When the reaction H2O(g) → OH* + H* (dissociative adsorption) at the two atoms of the upper terrace's last dimer (bare Si and bare Si) on otherwise H-covered Si(001)-2×1 with rebonded SB steps (4.73 nm² cell) is calculated with transition-state theory on HSE06-D3(BJ)//r2SCAN+rVV10 with a CCSD(T) cluster correction (remark: r2SCAN+rVV10 missed its lab check on barriers), the log₁₀ of the first-order rate constant for reaction from the adsorbed state, in s⁻¹, at 800 °C is 11.7 and the log₁₀ of the first-order rate constant for reaction from the adsorbed state, in s⁻¹, at 1000 °C is 11.9.